Task: estimate the rev-vdW-DF2 result for the band of the Si-O stretch of OH bonded to Si (mixed with the bend of OH bonded to Si; motion of the slab's own bonds; the lower in wavenumber of 2 such; one mode per cell) at the reacting site after the step O-SiMe3* + AlMe3 → O-AlMe2* + SiMe4 (earlier: SiMe3(NMe2) binds at O-H and loses NMe2 as HNMe2) on OH-terminated α-cristobalite SiO2(101) with 4.9 single Si-OH groups per nm² (1.6 nm² cell) (remark: the product may have lower forms).
Answer: mean bond length ⟨r⟩ of the stretching bonds 1.653 angstrom